{"compound": "LaMg2Al9", "space_group": "R-3m, no. 166", "method": "r2SCAN meta-GGA", "ε2^inter(3 eV)": 13, "ε2^inter(5 eV)": 3.3}
{"compound": "Fe4Sb3", "space_group": "C2/m", "method": "r2SCAN meta-GGA", "atomic volume [Å^3/atom]": 17.8}
{"compound": "LaIrSi3", "space_group": "I4mm, no. 107", "method": "r2SCAN meta-GGA", "minimum Ir–Si interatomic distance [Å]": 2.39, "minimum La–Si interatomic distance [Å]": 3.15}
{"compound": "V2O3F", "space_group": "Amm2, no. 38", "method": "r2SCAN+U shifted to the HSE06 gap", "static refractive index n(0)": 2.47, "high-frequency relative permittivity": 6.08, "refractive index at 589 nm": 3.02, "Δn(λ → ∞)": 0.192, "birefringence at a wavelength of 589 nm": 0.339, "optical absorption edge at 1 μm⁻¹ (direct transitions only) [eV]": 2.20}
{"compound": "Pd2ZrIn", "space_group": "P63/mmc, no. 194", "method": "r2SCAN meta-GGA", "wavelength of the reflectance dip [nm]": 750, "reflectance at the dip [%]": 28}
{"compound": "manganese(IV) oxide", "space_group": "P63mc, no. 186", "method": "r2SCAN+U+rVV10", "ΔEf [eV/atom]": -1.78, "experiment": "MnO2 (phase not stated): formation enthalpy = -520 kJ/mol (298 K)"}
{"compound": "RuRhPt", "space_group": "Pmmn, no. 59", "method": "r2SCAN meta-GGA", "ħω_p [eV]": 6.25, "square root of the mean-square Fermi velocity [×10⁵ m/s]": 4.21, "product of resistivity and mean free path [×10⁻¹⁶ Ω m²]": 5.83, "lowest free-carrier plasma energy [eV]": 5.50, "ωp,max [eV]": 7.39, "product of resistivity and electron mean free path along the most favourable axis [×10⁻¹⁶ Ω m²]": 4.35}
{"compound": "RbTlCuCl5", "space_group": "C2/c, no. 15", "method": "r2SCAN+rVV10", "ΔEf [eV/atom]": -1.24}
{"compound": "MgMn2Br6", "space_group": "C2/m, no. 12", "method": "r2SCAN+U+rVV10", "Néel point [K]": 6.6, "molecular-field ordering temperature [K]": 12, "paramagnetic Curie temperature θp [K]": 4.0}
{"compound": "Mg2Nb2VO8", "space_group": "C2/c", "method": "r2SCAN+U", "volume scaling exponent of the magnetic moment": 0.30, "bulk modulus (K) [GPa]": 149}
{"compound": "Li6Pu2O7", "space_group": "P-1, no. 2", "method": "HSE06 hybrid DFT", "computed VBM–CBM gap [eV]": 2.99}
{"compound": "Fe8RhS8", "space_group": "Fmmm", "method": "r2SCAN meta-GGA", "Fe 3d contribution to N(EF) in states per eV per Fe atom": 0.36, "Rh 4d contribution to N(EF) in states per eV per Rh atom": 0.74, "S 3p contribution to N(EF) in states per eV per S atom": 0.062}
{"compound": "Mg3IrIn3", "space_group": "P63/mmc, no. 194", "method": "r2SCAN meta-GGA", "worst-axis ρ0λ [×10⁻¹⁶ Ω m²]": 19.2}
{"compound": "LaYPd2In4", "space_group": "Amm2, no. 38", "method": "r2SCAN meta-GGA", "minimum Pd–In interatomic distance [Å]": 2.77, "minimum La–Pd interatomic distance [Å]": 3.00, "minimum Y–Pd interatomic distance [Å]": 3.01}
{"compound": "indium monoiodide", "space_group": "Cmcm, no. 63", "method": "r2SCAN+rVV10", "effective electron mass in the c direction [mₑ]": 0.16, "effective mass of electrons along the crystallographic a axis [mₑ]": 0.23, "electron mass parallel to the b-axis [mₑ]": 0.55}
{"compound": "praseodymium diphosphide", "space_group": "P21/c, no. 14", "method": "r2SCAN meta-GGA", "atomic volume [Å^3/atom]": 22.2}